First-principles data

Task: estimate the r2SCAN meta-GGA result for silicon substituting for arsenic (Si$_{As}$) in B8 aluminum arsenide (on 1 of 36 sublattice sites).
Answer: lattice parameter a 3.760 angstrom, lattice parameter c 5.907 angstrom, average of the 6 shortest interatomic distances from the doping site 2.592 angstrom and volume change per atom 0.025 %